Calculated properties

- HfV₃Pt₄ (space group #107): PBEsol (remark: doubtful: the cell and its end members may not have kept one structure) mixing enthalpy with respect to P4/nmm HfPt and P4/nmm VPt 35.43 meV/atom